First-principles data

formula & space group & system & functional & result \\
\hline
PtPd3Ni2Si3 & Amm2 & +2% [001] uniaxial strain & GGA-PBEsol & distance from Pt to its farthest first-shell neighbor 2.445 Å; mean ε_trans -0.746 % \\
SnPtS4 & P2/m & +0.5% biaxial strain in the (100) plane & PBE+D3(BJ) & distance from Pt to its farthest first-shell neighbor 2.409 Å; lattice strain Δd/d0 of the (100) planes -0.764 % \\
Fe2Pt3Ni3 & Cmmm & -3% [010] uniaxial strain & GGA-PBE & distance from Pt to its farthest first-shell neighbor 2.718 Å; mean ε_trans 1.183 % \\
HfPtS4 & P2/m & -2% [100] uniaxial strain & PBE+D3(BJ) & distance from Pt to its farthest first-shell neighbor 2.439 Å; mean ε_trans 0.263 % \\
Re3Fe3Pt2 & Amm2 & - & GGA-PBEsol & distance from Pt to its farthest first-shell neighbor 2.758 Å \\
Pt4GeSi3 & Pm & +1% uniaxial strain along [010] & GGA-PBEsol & distance from Pt to its farthest first-shell neighbor 2.980 Å; mean ε_trans -0.390 % \\
Pt2Pb7Sn & Cm & (001) biaxial strain, ε = -1% & GGA-PBEsol & distance from Pt to its farthest first-shell neighbor 2.934 Å; lattice strain Δd/d0 of the (001) planes 0.962 % \\
Fe2Pt2PdNi & Cm & +1.2% [100] uniaxial strain & DFT-LDA & distance from Pt to its farthest first-shell neighbor 2.657 Å; mean ε_trans -0.385 % \\
Mo2PtAg & Pmm2 & -2% [001] uniaxial strain & GGA-PBE & distance from Pt to its farthest first-shell neighbor 2.867 Å; mean ε_trans 0.528 % \\
CoPt3Ge4 & Pm & (010) biaxial strain, ε = +0.8% & GGA-PBE & distance from Pt to its farthest first-shell neighbor 3.028 Å; lattice strain Δd/d0 of the (010) planes -0.992 % \\
Ir2PtNiSi4 & Pm & +3% [001] uniaxial strain & GGA-PBE & distance from Pt to its farthest first-shell neighbor 3.031 Å; mean ε_trans -0.996 % \\
orthorhombic PtSi & Pnma & (001) biaxial strain, ε = -2.4% & r²SCAN & distance from Pt to its farthest first-shell neighbor 2.936 Å; lattice strain Δd/d0 of the (001) planes 2.371 % \\